DFT results

Crystal	Case	Functional	Remark	ΔE_B(In 1s, initial state) with respect to the pristine-film In average [eV]	Initial-state In 1s core-level shift (CLS) from the same atom's binding energy in the pristine structure [eV]
melt-quenched amorphous InGaZnO4 (quench rate 3 K/ps)	In atom (bonded to 5 O; to 6 O without the defect; 2.14 Å from the defect) at an O vacancy (charge 0; the missing O was bonded to 3 In; nearest metals In at 1.9 Å, In at 2.0 Å, In at 2.1 Å, Zn at 2.9 Å and Ga at 3.4 Å)	r2SCAN meta-GGA	not checked against measurements; a learned potential made the glass; with the core hole its sign may differ	0.11	0.73
a-In–Ga–Zn–O with cation ratio In:Ga:Zn = 10:1:1	In atom (bonded to 5 O; to 6 O without the defect; 2.21 Å from the defect) at an O vacancy (charge +2; the missing O was bonded to 2 In and 1 Ga; nearest metals In at 2.0 Å, In at 2.2 Å, Ga at 2.3 Å, In at 3.6 Å and Zn at 3.8 Å)	r2SCAN meta-GGA	not checked against measurements; a learned potential made the glass; includes a lasting rearrangement of the glass; without the cell's charged background, about 0.2 eV higher per unit of positive charge; with the core hole its sign may differ	0.28	0.29
amorphous In-Ga-Zn oxide (In:Ga:Zn = 4:2:3)	In atom (bonded to 5 O; 3.87 Å from the defect) at interstitial H (charge -1; as H on metal; nearest metals Zn at 1.8 Å, In at 1.9 Å, Zn at 3.0 Å, Zn at 3.1 Å and In at 3.2 Å)	r2SCAN meta-GGA	not checked against measurements; a learned potential made the glass; usually not the lowest form at this charge; without the cell's charged background, about 0.2 eV higher per unit of positive charge; with the core hole its sign may differ	-0.09	-0.08
amorphous In2O3 (a-In2O3)	In atom (bonded to 5 O; 2.82 Å from the defect) at an O vacancy holding one H (charge -1; as H on metal; the missing O was bonded to 3 In; nearest metals In at 1.4 Å, In at 1.9 Å, In at 2.3 Å, In at 3.1 Å and In at 3.8 Å)	r2SCAN meta-GGA	not checked against measurements; a learned potential made the glass; metals trap two of the electrons, and in HSE06 such forms are almost never as stable as charge +1; without the cell's charged background, about 0.2 eV higher per unit of positive charge; with the core hole its sign may differ	-0.36	-0.10
a-In–Ga–Zn–O with cation ratio In:Ga:Zn = 2:1:1	In atom (bonded to 4 O and 2 H; to 5 O without the defect; 1.84 Å from the defect) at an O vacancy holding two H (charge 0; as two H on metals; the missing O was bonded to 1 In, 1 Ga and 2 Zn; nearest metals In at 1.9 Å, Ga at 2.0 Å, Zn at 2.1 Å, Zn at 2.2 Å and Zn at 3.6 Å)	r2SCAN meta-GGA	not checked against measurements; a learned potential made the glass; with the core hole its sign may differ	0.22	0.20